crystal & space group & case & theory & remark & result \\
\hline
α-quartz silica & P3221 & Ir_{Si}, 1 in every 9 substituted & PBEsol+SOC & - & M_tot per cell 1.044 μB; largest local spin magnetic moment μ_spin 0.630 μB; largest absolute orbital contribution to an atom's magnetic moment 0.443 μB \\
YInGeS4 & P21 & Br substituting for S (site 1 of 4), 1 in 16 & BLYP & - & M_tot per cell 1 μB; largest local spin magnetic moment μ_spin 0.289 μB \\
ordered MoSSe0.5Te0.5 & - & Br_{Se} in a sheet, 1 in every 6 substituted & HISS & - & M_tot per cell 1 μB; largest local spin magnetic moment μ_spin 0.758 μB \\
MgBi2O6 & P42/mnm & Fe_{Bi}, 1 in every 8 substituted & vdW-DF2 & - & M_tot per cell 3.072 μB; largest local spin magnetic moment μ_spin 2.133 μB \\
8H-zinc sulfide & P63mc & I_{S} (site 4 of 4), I doping level: 3.12% & PBEsol+D3(BJ) & doubtful: the moment doesn't fit the electron count, so bands are partly filled on this k-mesh & M_tot per cell 0.737 μB; largest local spin magnetic moment μ_spin 0.093 μB \\
c-boron nitride & - & Hg_{B}, 1 in every 27 substituted & r2SCAN+D3(BJ) & - & M_tot per cell 1 μB; largest local spin magnetic moment μ_spin 0.163 μB \\
half-Heusler TiPtGe & - & Bi_{Pt}, Bi doping level: 12.5% & DFT-PBEsol & doubtful: the moment doesn't fit the electron count, so bands are partly filled on this k-mesh & M_tot per cell 2.837 μB; largest local spin magnetic moment μ_spin 0.422 μB \\
SrMnTeO6 & P312 & neutral Sr_{i}, calculated in a cell of 27 atoms & LDA+U & - & M_tot per cell 11 μB; largest local spin magnetic moment μ_spin 3.787 μB \\